DFT results

r2SCAN gives monoclinic BaGdF5 (barium gadolinium fluoride) (C2/c, No. 15) an electrons per atom (filled shells, Ba 5p) of 5.9, a band centre from the valence band top (filled shells, Ba 5p) of -8.54 eV, an electrons per atom (filled shells, Gd 5d) of 1.0, a band centre from the valence band top (filled shells, Gd 5d) of -2.25 eV, an electrons per atom (filled shells, Gd 4f) of 7.1 and a band centre from the valence band top (filled shells, Gd 4f) of -0.65 eV.
r2SCAN gives Zr6RhAs2 (P-62m) an electrons per atom (filled shells, Zr 4d) of 3.1, a band centre from the Fermi level (filled shells, Zr 4d) of -1.85 eV, an electrons per atom (filled shells, Rh 4d) of 8.2, a band centre from the Fermi level (filled shells, Rh 4d) of -3.38 eV, an electrons per atom (filled shells, As 4s) of 1.5 and a band centre from the Fermi level (filled shells, As 4s) of -11.63 eV.
r2SCAN predicts that orthorhombic CuCa2Ge3 (Fmmm, No. 69) has an electrons per atom (filled shells, Cu 3d) of 9.8, a band centre from the Fermi level (filled shells, Cu 3d) of -3.49 eV, an electrons per atom (filled shells, Ge 4s) of 1.5, a band centre from the Fermi level (filled shells, Ge 4s) of -9.03 eV, an electrons per atom (filled shells, Ge 4p) of 3.5 and a band centre from the Fermi level (filled shells, Ge 4p) of -2.95 eV.
r2SCAN gives rhombohedral Sn12PtPd6 (R-3, No. 148) an electrons per atom (filled shells, Sn 5p) of 2.4 and a band centre from the Fermi level (filled shells, Sn 5p) of -3.27 eV.
r2SCAN gives orthorhombic IrMnCr2N (Pmm2, No. 25) an electrons per atom (filled shells, Cr 3d) of 4.8, a band centre from the Fermi level (filled shells, Cr 3d) of -2.21 eV, an electrons per atom (filled shells, Mn 3d) of 5.5, a band centre from the Fermi level (filled shells, Mn 3d) of -2.88 eV, an electrons per atom (filled shells, Ir 5d) of 8.2 and a band centre from the Fermi level (filled shells, Ir 5d) of -2.48 eV.
r2SCAN+rVV10 gives triclinic C11H9ClN2 (P-1, No. 2) an electrons per atom (filled shells, C 2p) of 2.8, a band centre from the valence band top (filled shells, C 2p) of -5.56 eV, an electrons per atom (filled shells, H 1s) of 0.7, a band centre from the valence band top (filled shells, H 1s) of -6.72 eV, an electrons per atom (filled shells, N 2p) of 3.7 and a band centre from the valence band top (filled shells, N 2p) of -5.23 eV.
r2SCAN predicts that σ-PtNb2 has an electrons per atom (filled shells, Nb 4d) of 4.2, a band centre from the Fermi level (filled shells, Nb 4d) of -2.29 eV, an electrons per atom (filled shells, Pt 5d) of 8.7 and a band centre from the Fermi level (filled shells, Pt 5d) of -4.32 eV.
r2SCAN+rVV10 predicts that orthorhombic Bi3Sc4Se (Cmmm, No. 65) has an electrons per atom (filled shells, Se 4p) of 4.8 and a band centre from the Fermi level (filled shells, Se 4p) of -4.86 eV.
r2SCAN predicts that orthorhombic Na2CrO4 (sodium chromate(VI)) (Cmcm, No. 63) has an electrons per atom (filled shells, Cr 3d) of 3.9, a band centre from the valence band top (filled shells, Cr 3d) of -3.49 eV, an electrons per atom (filled shells, O 2p) of 4.8 and a band centre from the valence band top (filled shells, O 2p) of -1.84 eV.
r2SCAN+rVV10 predicts that CsMgPuSe3 (Cmcm) has an electrons per atom (filled shells, Cs 5p) of 6.0, a band centre from the valence band top (filled shells, Cs 5p) of -8.55 eV, an electrons per atom (filled shells, Pu 6d) of 2.1, an electrons per atom (filled shells, Pu 5f) of 5.3, a band centre from the valence band top (filled shells, Pu 5f) of -0.53 eV and an electrons per atom (filled shells, Se 4p) of 4.9.
r2SCAN gives tetragonal Ni4Mg5Y9 (P4/mmm, No. 123) an electrons per atom (filled shells, Y 4d) of 2.3, a band centre from the Fermi level (filled shells, Y 4d) of -1.57 eV, an electrons per atom (filled shells, Ni 3d) of 8.9 and a band centre from the Fermi level (filled shells, Ni 3d) of -1.89 eV.
r2SCAN+rVV10 gives trigonal ordered Ba0.5Ca0.5AgSb (P-3m1, No. 164) an electrons per atom (filled shells, Sb 5p) of 4.6 and a band centre from the valence band top (filled shells, Sb 5p) of -2.71 eV.
r2SCAN predicts that monoclinic PtMgBi2O6 (P21/c, No. 14) has an electrons per atom (filled shells, Bi 6s) of 1.8, a band centre from the valence band top (filled shells, Bi 6s) of -8.95 eV, an electrons per atom (filled shells, Bi 6p) of 1.3, a band centre from the valence band top (filled shells, Bi 6p) of -4.21 eV, an electrons per atom (filled shells, Pt 5d) of 7.6 and a band centre from the valence band top (filled shells, Pt 5d) of -3.97 eV.
r2SCAN predicts that monoclinic In3Ti2Zr4N3 (C2/c, No. 15) has an electrons per atom (filled shells, In 5p) of 2.2, a band centre from the Fermi level (filled shells, In 5p) of -2.96 eV, an electrons per atom (filled shells, N 2p) of 4.1 and a band centre from the Fermi level (filled shells, N 2p) of -5.48 eV.
r2SCAN predicts that monoclinic AlCu2La8 (C2/m, No. 12) has an electrons per atom (filled shells, Al 3p) of 2.0 and a band centre from the Fermi level (filled shells, Al 3p) of -1.37 eV.
r2SCAN predicts that α-diterbium trisulfide has an electrons per atom (filled shells, Tb 5d) of 1.8, an electrons per atom (filled shells, S 3p) of 4.7 and a band centre from the valence band top (filled shells, S 3p) of -2.26 eV.
r2SCAN predicts that YRh4Sn6 (I-42m) has an electrons per atom (filled shells, Y 4d) of 1.9, a band centre from the Fermi level (filled shells, Y 4d) of -3.04 eV, an electrons per atom (filled shells, Rh 4d) of 8.5, a band centre from the Fermi level (filled shells, Rh 4d) of -3.13 eV, an electrons per atom (filled shells, Sn 5s) of 1.4 and a band centre from the Fermi level (filled shells, Sn 5s) of -8.08 eV.
r2SCAN gives SrMgRh2Ga2 (P-3m1) an electrons per atom (filled shells, Rh 4d) of 8.6, a band centre from the Fermi level (filled shells, Rh 4d) of -2.24 eV, an electrons per atom (filled shells, Ga 4s) of 1.4, a band centre from the Fermi level (filled shells, Ga 4s) of -6.43 eV, an electrons per atom (filled shells, Ga 4p) of 2.4 and a band centre from the Fermi level (filled shells, Ga 4p) of -2.43 eV.
r2SCAN predicts that hexagonal Al3CoY8 (P63mc, No. 186) has an electrons per atom (filled shells, Y 4d) of 2.1, a band centre from the valence band top (filled shells, Y 4d) of -1.39 eV, an electrons per atom (filled shells, Co 3d) of 7.8, a band centre from the valence band top (filled shells, Co 3d) of -1.69 eV, an electrons per atom (filled shells, Al 3p) of 2.5 and a band centre from the valence band top (filled shells, Al 3p) of -1.59 eV.
r2SCAN gives Zr5Ru6Sb (Immm) an electrons per atom (filled shells, Sb 5p) of 3.3 and a band centre from the Fermi level (filled shells, Sb 5p) of -5.37 eV.
r2SCAN gives cubic GaMg23Y6 (Fm-3m, No. 225) an electrons per atom (filled shells, Y 4d) of 2.5, a band centre from the Fermi level (filled shells, Y 4d) of -1.16 eV, an electrons per atom (filled shells, Ga 4s) of 1.3, a band centre from the Fermi level (filled shells, Ga 4s) of -5.90 eV, an electrons per atom (filled shells, Ga 4p) of 2.8 and a band centre from the Fermi level (filled shells, Ga 4p) of -1.35 eV.
r2SCAN gives Au4Sn2GeBi (I4/mmm) an electrons per atom (filled shells, Bi 6p) of 3.2 and a band centre from the Fermi level (filled shells, Bi 6p) of -3.32 eV.
r2SCAN predicts that tetragonal IrAsO4 (I41md, No. 109) has an electrons per atom (filled shells, O 2p) of 4.8 and a band centre from the Fermi level (filled shells, O 2p) of -5.78 eV.
r2SCAN predicts that orthorhombic IrMoTi3 (Cmcm, No. 63) has an electrons per atom (filled shells, Ti 3d) of 2.8, a band centre from the Fermi level (filled shells, Ti 3d) of -1.80 eV, an electrons per atom (filled shells, Mo 4d) of 5.6, a band centre from the Fermi level (filled shells, Mo 4d) of -1.69 eV, an electrons per atom (filled shells, Ir 5d) of 7.9 and a band centre from the Fermi level (filled shells, Ir 5d) of -3.49 eV.